First-principles data

When Sc₄SnO (C2/c) is calculated with r2SCAN, the Bader partial charge averaged over Sc sites is 0.86 e, the Bader partial charge averaged over Sn sites is -1.88 e and the Bader partial charge averaged over O sites is -1.56 e. When Pt6AuB3 (P1) is calculated with r2SCAN, the Bader partial charge averaged over Pt sites is -0.27 e, the Bader partial charge averaged over Au sites is 0.06 e and the Bader partial charge averaged over B sites is 0.52 e. We ran r²SCAN+rVV10 on CuAl5Te8 (C2) and found that its Bader partial charge averaged over Cu sites is 0.21 e, its Bader partial charge averaged over Al sites is 1.97 e and its Bader partial charge averaged over Te sites is -1.26 e. When manganese aluminum (MnAl) (Pmma) is calculated with r2SCAN, the Bader partial charge averaged over Mn sites is -0.48 e and the Bader partial charge averaged over Al sites is 0.48 e. When PdAsS (Pmn2₁) is calculated with r2SCAN, the Bader partial charge averaged over Pd sites is 0.15 e, the Bader partial charge averaged over As sites is 0.42 e and the Bader partial charge averaged over S sites is -0.56 e. When Ti₂Cu₃ (P4/nmm) is calculated with r2SCAN, the Bader partial charge averaged over Ti sites is 1.09 e and the Bader partial charge averaged over Cu sites is -0.69 e. We ran r2SCAN on Zr₃OsCu (Cmcm) and found that its Bader partial charge averaged over Zr sites is 1.10 e, its Bader partial charge averaged over Os sites is -2.30 e and its Bader partial charge averaged over Cu sites is -0.83 e. We ran r2SCAN on Na3B6O10Cl (P212121) and found that its Bader partial charge averaged over Na sites is 0.90 e, its Bader partial charge averaged over B sites is 2.44 e, its Bader partial charge averaged over O sites is -1.65 e and its Bader partial charge averaged over Cl sites is -0.86 e. We ran r²SCAN+rVV10 on K₅Pb₂S₅ (C2/m) and found that its Bader partial charge averaged over K sites is 0.81 e, its Bader partial charge averaged over Pb sites is 0.90 e and its Bader partial charge averaged over S sites is -1.17 e. We ran r2SCAN on Co4Ni8Rh (C2/m) and found that its Bader partial charge averaged over Co sites is 0.21 e, its Bader partial charge averaged over Ni sites is -0.06 e and its Bader partial charge averaged over Rh sites is -0.38 e. When La₄ScMg (P4/mmm) is calculated with r2SCAN, the Bader partial charge averaged over La sites is 0.19 e, the Bader partial charge averaged over Sc sites is -0.20 e and the Bader partial charge averaged over Mg sites is -0.55 e. We ran r²SCAN+rVV10 on AgIBr₅ (P1̄) and found that its Bader partial charge averaged over Ag sites is 0.64 e, its Bader partial charge averaged over I sites is 0.81 e and its Bader partial charge averaged over Br sites is -0.29 e.